crystal, symmetry, case, theory, remark, result
acid-promoted hydrolysis of the Si–C linkage in SiF₃–CH(SiH₃)₂ (model compound for SiC or SiCO) with aqueous H₃O⁺, -, "3 additional explicit water molecules, 1 M etchant, associative mechanism", ωB97M-V/C-PCM//B3LYP-D4, "this method missed its lab check; probably too high, as the hydronium must stay beside the bond", Gibbs energy of activation at 25 °C taken as the largest increase from the reactants or any preceding minimum 197.4 kJ/mol; log10(k_Eyring/s⁻¹) per bond at 25 °C with 1 mol/L etchant -21.8
single gas-phase pair of neutral Te and Hg atoms, -, "energies in the center-of-mass system, collision at zero impact parameter, lowest state found", scalar-relativistic ωB97M-V, not checked against measurements, distance of closest approach at 1000 eV 0.777 Å; distance of closest approach at 3000 eV 0.571 Å
tetragonal perovskite barium titanate, -, Zn interstitial, HSE06, the perfect host is probably unstable at 0 K; a lower state may be missing; a further charge may be stable; this method missed its lab check, upper limit of the stable charge-state range 2 e; minimum stable charge state 0.00 e
aqueous [Cu(OH)2(H2O)3], -, "square pyramidal, doublet", B3LYP-D4/C-PCM with no outer waters, -, Cu–OH bond length 1.900 Å; minimum Cu–O(H2O) bond distance 2.128 Å; longest Cu–OH2 bond length 2.382 Å
layered hexagonal polymorph of AlN (kept unbuckled) with lanthanum on 8.33% of all metal sites (those of one basal plane filled before the adjacent plane is started), -, "Al₄₄La₄N₄₈ supercell, cell shape and volume relaxed to zero stress", r²SCAN+rVV10, not checked against measurements, energy relative to the wurtzite phase 307.9 meV per formula unit
reaction Ti(N(CH3)2)(NH)* → Ti(N(CH3)2)N* + H* on N/Ti-terminated TiN(100), -, -, optB88-vdW//rev-vdW-DF2, "the same calculation in rev-vdW-DF2 missed its lab check; the barrier may be too low, as DFT didn't follow the whole path", reaction barrier measured from the adsorbed reactant 1.02 eV
hydroxylated m-ZrO₂(-111) with 4.5 bridging OH/nm², -, "reaction [C4H10O3P]H* + Hf(NMe2)4 → [C4H10O3P]Hf(NMe2)3* + HNMe2 (Hf(NMe2)4 = tetrakis(dimethylamido)hafnium) at a full inhibitor layer of butylphosphonic acid (bound by BuPO3H2 + OH* → PC4H10O3* + H2O; 4.5 per nm²), less one molecule per cell,, simulation cell cross-section 1.33 nm²", HSE06-D3(BJ)//r²SCAN+rVV10, not checked against measurements; the reference layer relaxed to a lower form; the top may be a constrained point on the way into the layer, energy of the transition state with respect to the separated reactants -0.72 eV
a-In–Ga–Zn–O with cation ratio In:Ga:Zn = 1:1:2, -, "Zn atom (neighbours O at 1.93, 2.02, 2.02 and 2.03 Å; nearest metal Zn at 2.93 Å; 3.92 Å from the defect) at interstitial H (charge +1; as a hydroxyl; nearest metals Zn at 2.3 Å, In at 2.5 Å, Zn at 2.6 Å, In at 2.7 Å and Zn at 3.2 Å)", HSE06 ΔSCF on r²SCAN geometries, "not checked against measurements; a learned potential made the glass; without the cell's charged background, about 0.2 eV higher per unit of positive charge", "Zn 2p chemical shift in binding energy, referenced to the average of all Zn sites in the defect-free film -0.08 eV"
Mo(321) with adsorbed BHN(CH₃)₂, -, -, RPBE//rev-vdW-DF2, the same calculation in rev-vdW-DF2 missed its lab check, formation energy w.r.t. BH₃(g) + NH₃(g) + CH₄(g) + H₂(g) -0.25 eV
SrZnSb₂, Pnma, "r2SCAN-relaxed structure, b < c < a", HSE06, "without dispersion, so weakly bound layers or chains may lie too far apart; its Fermi surface is small, so slight doping could change this greatly", v_F (Fermi-surface average) 5.91 ×10⁵ m/s
scandium trialuminide, Pm-3m, "H atoms randomly occupying interstitial sites, concentration of 2.9 per 100 lattice sites, initially placed at the site identified by a DFT search", PBEsol, the interstitials may not be on their most stable site, volumetric mass density 3.08 g cm⁻³; volume dilatation referred to a perfect lattice of as many sites (uncertain by no less than 0.5 percentage points) 0.1 %
dissociative ionization of gaseous ZnCl(NSi₂H₆) into Zn(NSi₂H₆) + Cl⁺ + 2 e⁻ by electron impact, -, -, B2GP-PLYP-D3(BJ)//ωB97X-D3(BJ), not checked against measurements, thermochemical onset at 0 K 17.34 eV
clean W(110), -, "reaction Mo(NMe2)4 → Mo(NMe2)3* + NMe2* (Mo(NMe2)4 = tetrakis(dimethylamido)molybdenum) at a full inhibitor layer of bis(dimethylamino)dimethylsilane (bound by SiMe2(NMe2)2 → SiC4H12N* + C2H6N*; 1.3 per nm²), less one molecule per cell,, surface cell area 1.48 nm², p = 10 Pa", transition-state theory on optB88-vdW//r²SCAN+rVV10, "not checked against measurements; the inhibitors move aside, over an unknown barrier; with estimated vibrations", "Arrhenius activation energy at 250 °C, relative to the adsorbed state 0.31 eV; log10 of the rate constant from the adsorbed state in s⁻¹ at 250 °C 10.1; log10 of the backward rate constant (s⁻¹) at 250 °C 5.7; base-10 logarithm of the reactive sticking coefficient, 250 °C 0.0"
RuAl, Pm-3m, "in tension along [100], other stresses relaxed", r2SCAN, this method missed its lab check, "theoretical tensile strength, taken at the first true-stress peak 26.5 GPa; σ_ideal/E 0.109"
isolated slab with 5 metal-atom layers built from bulk ferroelectric Pca21 Hf₀.₅Zr₀.₅O₂ in the (010) orientation, -, "polarization along the c axis, alternating Hf/Zr layers, bare surfaces", r²SCAN+rVV10, the same calculation in HSE06 missed its lab check; the k-mesh can miss a band edge, "IP (bulk VBM, higher-vacuum-level side) 8.06 eV; bulk-referenced ionization potential on the side with the lower vacuum level 7.75 eV"
amorphous phase of AlN, -, "reaction Al-N + H2 → Al-H + H-N of one molecule with one Al-N bond, for one 1.97 Å bond chosen as representative, with 4 N around the Al under attack and 4 Al around the leaving N, at 89°, 107° and 112° to the bond", transition-state theory on r²SCAN+rVV10, not checked against measurements; a learned potential made the glass; other bonds change too; leaves out any barrier to the bond's final parting; no tunnelling or back reaction, base-10 logarithm of the ZPE-inclusive rate prefactor in s⁻¹ at 25 °C 13.0; base-10 logarithm of the ZPE-inclusive rate prefactor in s⁻¹ at 400 °C 12.7; base-10 logarithm of the ZPE-inclusive rate prefactor in s⁻¹ at 900 °C 12.5
the gas-phase dissociative ionization e⁻ + C6H5F → Ph + F⁺ + 2 e⁻, -, parent molecule: fluorobenzene, CCSD(T)//ωB97X-D3(BJ), -, thermochemical onset at 0 K 22.73 eV
N2O adsorbed on α-cristobalite SiO2(101) with 4.9 Si-CH3 per nm², -, "coverage 0.61 per nm², intact", r²SCAN+rVV10, "at best metastable, as a reacted form is lower in r2SCAN+rVV10", net charge of the adsorbed species by Bader partitioning -0.02 e; vacuum-level change caused by the adsorbate 0.03 eV
gas-phase ion-pair formation e⁻ + Co(CO)2(NO)(OH2) → Co(CO)(NO)(OH2)⁻ (as loosely held pieces) + CO⁺ + e⁻, -, -, ωB97M-V//ωB97X-D3(BJ), not checked against measurements; spin-contaminated, thermochemical onset at 0 K 14.09 eV
gaseous GaF2(NH2)⁺, -, "doublet, cation of: amidodifluorogallium", ωB97X-D3(BJ), -, ZPE correction 0.780 eV; min. harmonic vib. freq. 126 cm⁻¹; largest harmonic wavenumber 3525 cm⁻¹
"Ge-H scission by H2O (aq., Ge(SiH₃)F₂-H cluster for SiGe)", -, "in neat water with 3 additional explicit waters, associative route", DLPNO-CCSD(T)/CBS//B3LYP-D4 plus ωB97M-V/SMD solvation, this method missed its lab check, "Gibbs free energy of the reactant complex relative to the separated reactants at 25 °C 24.0 kJ/mol; ΔG_TS1 referenced to the separate reactants (Ge–O bond making and H transfer, T = 25 °C) 72.1 kJ/mol; free energy ΔG of the reaction intermediate referenced to infinitely separated reactants (adduct, 25 °C) 48.7 kJ/mol; G(TS2) − G(separated reactants) for the Ge–H bond-breaking and H-transfer step at 25 °C 134.0 kJ/mol; Gibbs free energy of the product complex relative to the separated reactants at 25 °C 11.0 kJ/mol"
3-layer stack of InSe in AbbA BccB AbbA stacking, -, "bottom-up stacking notation, uppercase anions", rev-vdW-DF2 with spin-orbit coupling, not checked against measurements, "layer-resolved CBM weight (layer 2, numbered bottom to top) 37 %; layer-resolved CBM weight (layer 3, numbered bottom to top) 32 %"
GaF₃(01-12) surface at its five-coordinated site, -, "reaction Ga* + 3 F* + 2 H(Me2amd)(g) → Ga vacancy + GaF(Me2amd)2(g) + 2 HF(g) (Me2amd = N,N'-dimethylacetamidinate) at a top Ga atom (originally bonded to 5 F), 2.01 nm^2 surface supercell", rev-vdW-DF2//r²SCAN+rVV10, r2SCAN+rVV10 missed its lab check on which materials etch, overall energy of reaction per atom etched 3.33 eV
V_O with added H near the a-HfO₂/a-InGaZn₄O₇ interface, -, 1.8 Å from interface 1 on the amorphous InGaZn₄O₇ side, HISS, one site in one model; shallow levels aren't counted; the passivant doesn't stay bonded at the defect; includes a wider rearrangement of the stack, "equilibrium charge state for E_F = E_VBM of a-InGaZn₄O₇ 3 e; q(E_F = E_CBM), a-InGaZn₄O₇ 1 e"